We ran r2SCAN meta-GGA on RuO2F (Pnna) (at 600 K) and found that its third- to second-order force ratio F3/F2 in percent at classical thermal displacements is 24, its four-phonon scattering as a percentage of all scattering of heat-carrying phonons is 20 and its percentage of lattice thermal conductivity from wave-like tunnelling is 10. When BiCaO3 (P21/c) is calculated with HSE06 with spin–orbit coupling, the intrinsic carrier density at 900 K is 2.1e+16 cm⁻³. We ran HSE06 with spin–orbit coupling on free holes in silver orthoarsenate (C2/c) and found that its Seebeck coefficient α for a doping density of 1e+18/cm³ at 600 K is 710 μV/K, its Seebeck coefficient α for a doping density of 1e+19/cm³ at 600 K is 511 μV/K, its Seebeck coefficient α for a doping density of 1e+20/cm³ at 600 K is 314 μV/K and its Seebeck coefficient α for a doping density of 1e+21/cm³ at 600 K is 126 μV/K. We ran PBEsol with spin–orbit coupling on InAu2Pd5 (I4/mmm) and found that its temperature coefficient of resistance (TCR) at 300 K is 0.35 % per K, its 77 K resistivity is 1.9 μΩ cm, its lowest 8 nm nanowire resistivity among the three axes at 300 K is 32 μΩ cm, its 300 K current-weighted mean free path of conduction electrons is 22 nm, its τ_Drude (300 K) is 34 fs and its κe (Wiedemann–Franz, 300 K) is 72 W/(m K).